Calculated properties

* Si(100) contacted by Ta2Si, with Sb segregation: r2SCAN with HSE06 band edges (remark: this method failed its lab check) electron barrier 0.32 eV, hole barrier 0.79 eV
* β-AlGaO3/β-Ga2O3 heterojunction (substrate: β-AlGaO3(−201)): a dielectric-dependent hybrid+SOC (remark: this method failed a lab check: barrier for holes) hole barrier from the first layer into the second -0.221 eV
* Sb(0001) coating on HfN(110) (rock salt type): r2SCAN+rVV10 work of separation 1.58 J/m², work of adhesion (at most twice the metal's surface energy) 0.60 J/m², contact angle 0 degrees, spacing 2.53 Å
* film of cubic BN(100) on cubic Ge(100): r2SCAN+rVV10 work of separation 1.68 J/m², shortest distance across 1.90 Å, interface dipole 1.97 eV
* orthorhombic ScAlN2(010) [wurtzite (10-10)]/tetragonal K2PdCl4(111): r2SCAN+rVV10 with HSE06 band edges valence offset (film less substrate) 1.96 eV, conduction offset (film less substrate) 3.12 eV
* IrSi on ZnO(0001): r²SCAN interface energy 1.12 J/m²
* film of cubic Nb3Pt(100) on cubic PaN(100): r2SCAN+rVV10 work of separation 3.63 J/m², shortest distance across 2.10 Å, contact potential 0.96 eV
* crystalline Ti3YC4/Al2O3 interface: r²SCAN (remark: a learned potential made the glass) work function of the parted electrode 4.088 eV, unrelaxed work of separation 3.973 J/m²
* R-3m NaHoS2(10-14) on I-42d ZnSiAs2(110): r2SCAN+rVV10 with HSE06 band edges (remark: 4f levels left out) valence offset (film less substrate) -1.87 eV, conduction offset (film less substrate) -0.45 eV
* R-3m PtCoO2(01-12) on F-43m GaN(110): r2SCAN+rVV10 with HSE06 band edges (remark: this method failed a lab check: a barrier's change between two metals on one substrate) electron barrier 1.01 eV, hole barrier 1.99 eV
* film of cubic Pt(110) on monoclinic In2Ge2O7(110): r2SCAN+rVV10 (remark: this method failed a lab check: work of separation) work of separation 1.64 J/m²
* MoxW1−xTe2 (x = 0.25)/PtTeS heterobilayer: HSE06 with r2SCAN's spin-orbit shift (remark: unreliable, as it has next to no gap) computed lower sheet's gap 1.230 eV, computed upper sheet's gap 1.223 eV
* SrZr0.5Ti0.5O3/PbSnO3 on PbSnO3(001): a dielectric-dependent hybrid+SOC hole barrier from the first layer into the second -0.750 eV, computed first layer's gap 4.458 eV, computed second layer's gap 3.003 eV
* InAlAs2(110) contacted by Tm: r²SCAN interface energy -2.91 J/m²
* cubic VIr3(100)/orthorhombic Li2PdO2(001) contact: r2SCAN+rVV10 with HSE06 band edges (remark: this method failed a lab check: a barrier's change between two metals on one substrate) electron barrier 1.12 eV, hole barrier 2.12 eV
* GaSb/InxAl1−xAs (x = 0.9375) heterojunction (substrate: GaSb(001)): HSE06+SOC electron barrier from the first layer into the second -0.804 eV, hole barrier from the first layer into the second 0.573 eV, computed first layer's gap 0.589 eV, computed second layer's gap 0.359 eV
* film of cubic Ir(111) on rhombohedral BaGeF6(11-20): r2SCAN+rVV10 (remark: this method failed a lab check: work of separation) work of separation 0.47 J/m²
* AgTaO3/La0.5Bi0.5Al0.25Sc0.75O3 on SrTiO3(001): a dielectric-dependent hybrid+SOC (remark: this method failed a lab check: barrier for electrons) electron barrier from the first layer into the second 0.748 eV
* P21/m V2O5(001) on P-3m1 Ge2Sb2Te5(0001): r2SCAN+rVV10 work of separation 0.37 J/m², shortest distance across 2.90 Å, interface dipole 2.57 eV
* P-3m1 Sb2Te(0001) on Pnma IrGe(101): r2SCAN+rVV10 work of separation 1.63 J/m², shortest distance across 2.56 Å, contact potential -1.02 eV
* crystalline TiVN2/ZrO2 interface, interfacial oxygen 2 nm⁻²: r²SCAN (remark: a learned potential made the glass) work function of the parted electrode 4.790 eV, unrelaxed work of separation 3.322 J/m²
* film of tetragonal Hf2Ge(211) on orthorhombic Co2Si(101): r2SCAN+rVV10 work of separation 4.39 J/m², shortest distance across 2.22 Å, contact potential -0.67 eV
* W(110) coating on MgSiN2(010) (β-NaFeO2 type): r2SCAN+rVV10 (remark: this method failed its lab check) work of separation 2.46 J/m², work of adhesion (at most twice the metal's surface energy) 2.46 J/m², contact angle 112 degrees
* film of cubic SrF2(110) on orthorhombic SrRuO3(100): r2SCAN+rVV10 (remark: this method missed its lab check) electronic permittivity of the film along the normal 2.18